At the r2SCAN0 level, 8H-SiC (+1.5% uniaxial deformation along [11̄00]) shows a calculated minimum direct band gap of 4.776 eV. Experiment gives unstrained SiC (cubic, F-43m) a smallest direct gap of 6.0 eV (300 K).
At the r2SCAN+D4 level, Cs₂SeI₄ in No. 139 (+3% equibiaxial strain in (001)) shows a softest optical mode frequency at q = 0 (negative if unstable) of 16.38 cm^-1, an average ε_∞ of 3.499 and a directionally averaged long-wavelength refractive index of 1.871.
At the mBEEF level, TaS in P63/mmc shows an electronic DOS in a window of about ±0.2 eV centered on the Fermi energy of 0.567 states/eV per atom and an average band velocity magnitude at E_F of 6.492 10⁵ m/s.
According to DFT-PBEsol, TiTa₃Si₂ in No. 42 has an electronic DOS in a window of about ±0.4 eV centered on the Fermi energy of 0.614 states/eV per atom and a highest Γ-point phonon frequency of the simulation cell of 449.5 cm^-1.
According to LAK, Pb₂Sn₂HgS₅ in No. 8 (remark: doubtful: it includes the strain energy of another functional's geometry) has an enthalpy of formation of -0.48 eV atom⁻¹.
At the BEEF-vdW level, LaLuPt₂ in No. 38 shows an electronic DOS in a window of about ±0.2 eV centered on the Fermi energy of 0.617 states/eV per atom and an average band velocity magnitude at E_F of 4.787 10⁵ m/s.
According to PET-OMat-S (machine-learned potential), InGaAl₂N₄ in No. 166 (+2% equibiaxial strain in (0001), other strain components zero) has an energy relative to the unstrained structure of 13.20 meV atom⁻¹ and an average in-plane stress (tensile positive) of 10.19 GPa.
At the DFT-r2SCAN level, ordered Ga₀.₅Al₀.₅O in No. 166 (+2.4% uniaxial deformation along [11̄00], cell otherwise fixed) shows a softest optical mode frequency at q = 0 (negative if unstable) of 116.1 cm^-1.
At the DFT-HSE06 level, CaMg2Bi2 in P-3m1 (+0.75% biaxial strain in the (0001) plane) shows a calculated energy gap of 0.96 eV.
According to GW (G₀W₀@PBE), ilmenite CdSnO₃ has a calculated energy gap of 2.30 eV. As measured, CdSnO3 (R-3) has a band gap of 3.07 eV (ilmenite).
At the MACE-MPA-0 (machine-learned potential) level, Ta₂CoRu₅ in No. 139 (at p = 1.5 GPa) (remark: without LO-TO splitting) shows a highest phonon wavenumber at q = 0 (without LO–TO splitting) of 234 cm^-1.
According to DFT-r2SCAN, RbKAgAs in P21/m has an enthalpy of formation of -0.49 eV atom⁻¹.